Computed values

According to PBEsol, a neutral tin vacancy defect (Vac_Sn) (site 1 of 2) in ordered Sn0.25Ge0.125Si0.625 in R3m (vs. pure elements, 32 atoms/cell) has a formation energy of 1.5 eV.

According to PBE+D3(BJ), a neutral Se vacancy in ZnCd3Se4 in P-43m (32-atom cell, from the pure elements) (remark: doubtful: it includes the strain energy of another functional's geometry) has a formation energy of 2.5 eV.

At the PBE level, a neutral germanium vacancy defect (Vac_Ge) (next to 4 Ge) in ordered Si0.5Ge0.375Sn0.125 in P3m1 (vs. pure elements, 32 atoms/cell) shows a formation energy of 2.1 eV.

At the PBEsol level, a neutral arsenic vacancy defect (Vac_As) (site 1 of 2) in ordered AlP0.75As0.25 in Pm (vs. pure elements, 32 atoms/cell) shows a formation energy of 3.9 eV.